Within DFT (PBE), fcc iron (space group Fm-3m, cubic) (remark: not the ground state) is found to have a lattice constant a of 3.497 angstrom and a Fe-site bond length averaged over the 12 nearest neighbours of 2.473 angstrom. When it is measured, a = 3.647 Å (γ, fcc, above 912 C).
Within DFT (PBE), hexagonal Ti6AlSiC4 (space group P-6m2, hexagonal) is found to have a lattice constant a of 3.078 angstrom, a c of 18.18 angstrom, a density ρ of 4.348 g/cc, an avg. NN distance rNN of 2.221 angstrom, a minimum first-shell coordination distance d_min of Ti of 2.077 angstrom and a distance from Ti to its farthest first-shell neighbor of 2.203 angstrom. When Ti3Si0.5Al0.5C2 (alloy, P63/mmc) is measured, the density is 4.35 g/cm³ (polycrystal, 298 K).
Within DFT (PBE), Mg2CdZnO4 (space group P4/mmm) (-1% uniaxial strain along [110]) is found to have a lattice constant a of 4.436 angstrom, a c of 4.473 angstrom, a density ρ of 5.478 g/cc, an avg. NN distance rNN of 2.218 angstrom, a minimum first-shell coordination distance d_min of Zn of 2.218 angstrom and a distance from Zn to its farthest first-shell neighbor of 2.237 angstrom.
monoclinic AlB2N3 (space group C2/m, monoclinic) was studied in rev-vdW-DF2, where its lattice constant a equals 13.52 angstrom, its unit-cell edge length b equals 2.663 angstrom, its c equals 8.354 angstrom, its density ρ equals 2.422 g/cc, its avg. NN distance rNN equals 1.499 angstrom and its β angle of the conventional unit cell equals 124.3 deg.